Computed values

Sr4Ni4Sn2Si3Ge3 (Cm) by HSEsol (remark: doubtful: it includes the strain energy of another functional's geometry) -> mixing energy relative to Sr2Ni2SnSi3 and Sr2Ni2SnGe3 in the Cm structure -1.544 meV/atom